Computed values

With SOGGA11, we obtain for ScTa3Ag4 in I4mm, #107 a formation enthalpy of 0.14 eV/atom. With r²SCAN, we obtain for In3GaAs3Sb in Cm a formation enthalpy of -0.32 eV/atom. Calculations on Mg2ZnCdSe4 in Cm with WC yield a formation enthalpy of -0.92 eV/atom. With MS-PBEl, we obtain for Sc2O3 in P63/mmc a formation enthalpy of -3.44 eV/atom. In the lab, Sc2O3 (Ia-3) shows a formation enthalpy of -1910.6 kJ/mol. Calculations on YSc3Ge4 in Cm, #8 with AM05 yield a formation enthalpy of -0.89 eV/atom. Calculations on Ba2PtH4 in I4/mmm with BEEF-vdW yield a formation enthalpy of -0.60 eV/atom. With PBEsol, we obtain for ScGa2AlN4 in Cmmm, #65 a formation enthalpy of -0.92 eV/atom. Calculations on CuB2O4 in C2/c with MS-B86bl (remark: not the ground state) yield a formation enthalpy of -1.72 eV/atom. Calculations on BaAlP2O8 in P-3m1, #164 with r2SCAN+D4 yield a formation enthalpy of -2.78 eV/atom. Calculations on Na2HfBr6 in C2/m, #12 with GAM yield a formation enthalpy of -1.43 eV/atom. Calculations on SnGeSi8 in R3m, #160 with HSE06 (remark: doubtful: it includes the strain energy of another functional's geometry) yield a formation enthalpy of 0.07 eV/atom. Calculations on CaH4O2BrCl in Cm, #8 with PBEsol yield a formation enthalpy of -1.53 eV/atom. Calculations on Ca2SnS3 in P-3m1, #164 with MACE-MPA-0 (machine-learned potential) yield a formation enthalpy of -1.55 eV/atom. With PET-OMat-S+D3(BJ) (machine-learned potential), we obtain for Ca2SbN3 in C2/c a formation enthalpy of -0.69 eV/atom. Calculations on CsBC in P6_3/mmc, #194 with WC yield a formation enthalpy of 0.70 eV/atom. Calculations on CaPt3P in P4mm, #99 with LDA yield a formation enthalpy of -0.91 eV/atom. Calculations on CsPN2 in Fd-3m with PBEsol yield a formation enthalpy of -0.54 eV/atom. With HSE06, we obtain for Zr3Zn in Pm-3n (remark: doubtful: it includes the strain energy of another functional's geometry) a formation enthalpy of -0.08 eV/atom. Calculations on HgSnAs2 in I-42d, #122 with HSE06 (remark: doubtful: it includes the strain energy of another functional's geometry) yield a formation enthalpy of -0.08 eV/atom. With r²SCAN, we obtain for C2ZnN2S2 in P21/c (remark: doubtful: it includes the strain energy of another functional's geometry) a formation enthalpy of 0.06 eV/atom. With LDA, we obtain for YAl2S3 in P-3m1, #164 (remark: doubtful: it includes the strain energy of another functional's geometry) a formation enthalpy of -1.17 eV/atom. With PBEsol, we obtain for LiIrBiAsO6 in R3, #146 a formation enthalpy of -1.26 eV/atom. With r2SCAN+D3(BJ), we obtain for magnesium thioaluminate in R-3m, #166 a formation enthalpy of -1.44 eV/atom. Calculations on CuNiSb in P4/nmm, #129 with vdW-DF2 yield a formation enthalpy of 0.01 eV/atom.